crystal	case	functional	remark	A_iso(¹⁷⁷Hf) [MHz]	¹⁷⁷Hf dipolar HFC A_dip (A∥ = A_iso + 2A_dip) [MHz]
monoclinic HfO2	rhodium interstitial defect, charge 0, spin 1/2, about C1 symmetry, nucleus: Hf with 7 O at 2.04 to 2.24 Å, 4.05 Å from the atom with the most spin	PBEsol on HSE06 geometries	hardly checked against measurements for such a metal; this charge is never the stable one; the isotropic part lacks core polarization	5.56	0.99